First-principles data

With r2SCAN+rVV10, we obtain for a stepped V(110) surface with a single Pd adatom at a close-packed step an E(step foot) − E(terrace) of -0.387 eV.
Calculations on a single Sn adatom at a B step (with a triangular microfacet) of Pt(111) with RPBE yield an E(step foot) − E(terrace) of -0.330 eV.